First-principles data

hydroxylated (0001) surface of hexagonal La$_2$O$_3$ with 10.0 OH groups per nm², C atom (in C4H10AlO; bonded to 3 H and C; one of 2 alike) of the adsorbed product of the step O-H* + AlMe2(OiPr) → O-AlMe(OiPr)* + CH4, surface concentration Γ = 0.83 nm⁻² by HSE06 ΔSCF on r²SCAN+rVV10 geometries (remark: its lab check passed, but had no case like this; one of several forms of this termination; the surface is metastable, as it has a lower form; the product may have lower forms; a little less sure, as it converged slowly) → binding energy E$_b$ of the carbon 1s level with respect to the vacuum level of the surface without adsorbates (calibrated to one measured line) 289.02 eV
adsorbate-free wurtzite-type ZnO(10$\bar{1}$0), Cl atom (in Cl3Si; bonded to Si, and to Zn of the surface; Cl-Si 2.17 Å, Cl-surface Zn 2.42 Å) of the adsorbed product of the step Si2Cl6 → SiCl3* + SiCl3* (SiCl3 = trichlorosilyl), surface concentration Γ = 0.75 nm⁻² by r²SCAN+rVV10 (remark: the product may have lower forms) → vertical offset Δz from the highest non-H atom of the pre-adsorption surface 2.2 angstrom
amorphous Al2O3 on amorphous InGa3Zn2O8, O atom (bonded to 3 Ga at 1.96 to 2.02 Å and 1 In at 2.24 Å; 3.0 Å from the defect's centre; 6.3 Å into the amorphous InGa3Zn2O8 from the other interface) at interstitial O (charge -2; 6.5 Å into the amorphous InGa3Zn2O8 from the interface) in a stack by HSE06 ΔSCF (remark: atoms' shifts narrowly missed their lab check; one small model of the interface; includes a wider rearrangement of the stack; atoms move off their sites) → ΔE$_B$(O 1s) relative to the same atom in the defect-free system -1.11 eV
Si$_3$Ge (P-4m2) doped with sulfur to 7.5×10²⁰ cm⁻³ (6.25% of the germanium sites), ordered alloy, neutral dopants in a periodic supercell, undoped r2SCAN lattice parameters, without SOC by TASK on r²SCAN geometries (remark: not checked against measurements; its carriers are neither clearly free nor bound; the conduction band edge is ill-defined) → change in energy on doping of the lowest level arising from the conduction band edge splitting -0.355 eV, spectral weight (split conduction band edge, lowest level) 73 %, shift of the second-lowest split CBM level upon doping 0.264 eV, CB-edge spectral weight in the 2nd-lowest split level 18 %